Calculated properties

WTmN₃ [C2/c, monoclinic]; DFT-r2SCAN; volumetric mass density: 8.82 g cm⁻³; energy above the lowest-energy combination of other phases: -104 meV per atom
monoclinic MnLi₂O₃; r²SCAN+rVV10; volumetric mass density: 4.00 g cm⁻³; energy above the lowest-energy combination of other phases: -86 meV per atom; atomisation energy per atom: 4.84 eV per atom [measured: density = 3.9 g/cm³ (monoclinic)]
ZrSc₂Ge₃ [Cmcm, orthorhombic]; DFT-r2SCAN; volumetric mass density: 5.83 g cm⁻³; energy above the lowest-energy combination of other phases: 0 meV per atom; atomisation energy per atom: 5.12 eV per atom; Fermi-level density of states: 0.35 per eV per atom
Ga₂TaTi₂C₂ [P3̄m1, trigonal]; DFT-r2SCAN; volumetric mass density: 7.55 g cm⁻³; energy above the lowest-energy combination of other phases: 30 meV per atom; atomisation energy per atom: 6.19 eV per atom; Fermi-level density of states: 0.43 per eV per atom
SrLi₂GeTe₄ [I4̄2m, tetragonal]; r²SCAN+rVV10; volumetric mass density: 4.72 g cm⁻³; atomisation energy per atom: 3.37 eV per atom
Mo₅PbBa₄O₁₀F₂₀ [P1, triclinic]; DFT-r2SCAN; volumetric mass density: 5.07 g cm⁻³; energy above the lowest-energy combination of other phases: 0 meV per atom; atomisation energy per atom: 5.13 eV per atom
AuZn₄LiSi₄F₃₀ [P1̄, triclinic]; DFT-r2SCAN; volumetric mass density: 4.24 g cm⁻³; energy above the lowest-energy combination of other phases: 13 meV per atom; atomisation energy per atom: 4.17 eV per atom
Zn₉Ge₈Ta₂O₃₀ [R3, rhombohedral]; DFT-r2SCAN; volumetric mass density: 6.77 g cm⁻³; energy above the lowest-energy combination of other phases: 30 meV per atom; atomisation energy per atom: 4.90 eV per atom